First-principles data

With PBEsol on HSE06 geometries, we obtain for an indium vacancy defect in monoclinic ZnGaInO4 (space group P2/m, monoclinic) (Ga/Zn row ordering, q = -2, S = 1/2, In site with 6 O neighbors at 2.19 Å on average, near-Cs symmetry) a total net spin on gallium atoms of 0.00 electrons, a total net spin on indium atoms of -0.01 electrons, a total net spin on oxygen atoms of 0.95 electrons and a total net spin on zinc atoms of 0.06 electrons.